Simulation summary

| Compound | Symmetry | Case | Functional | Remark | Result |
|---|---|---|---|---|---|
| the reaction cyclo[CH(SiH2)CHCHCHCH]* → cyclo[CH(SiH)CHCHCHCH]* + H* on Si-terminated NbSi2(10-12) | - | - | rev-vdW-DF2 | not checked against measurements | reaction energy with each species adsorbed separately 0.01 eV |
| Rh(CO)4* dissociation to Rh(CO)3* + CO* on CO-precovered Rh(111) (4.0 CO nm⁻²) | - | supercell area of 1.01 nm² | optB88-vdW//rev-vdW-DF2 | the same calculation in rev-vdW-DF2 missed its lab check on clean surfaces' barriers; a ligand is bound by another atom than usual | forward barrier Ea,fwd, referenced to the adsorbed reactant 0.10 eV |
| MgO | Fm-3m | recoiling O atom, bonded to 6 Mg, 184-atom cell at 0 K, kicked about 3° off [110], 44° from pointing at a bonded neighbour, on a line that passes 0.2 Å from the O atom 3.0 Å ahead, one trajectory after a recoil of 20.6 eV | RPBE on r2SCAN geometries | not checked against measurements | stored energy of the relaxed damage 9.80 eV |
| the gas-phase ligand exchange SnCl4 + SiH2Cl2 → SnHCl3 + SiHCl3 | - | - | ωB97X-D3(BJ) | - | length of the first reactant's tin–chlorine bond undergoing reaction 2.28 Å; first-reactant Mayer bond order for the Sn–Cl bond that undergoes reaction 1.04; Hirshfeld charge of Sn in the first reactant 0.56 e; length of the reacting Si–H bond in the second reactant 1.47 Å; MBO(Si–H) for the reacting bond in the second reactant 0.94; Hirshfeld charge on Si in the second reactant 0.35 e |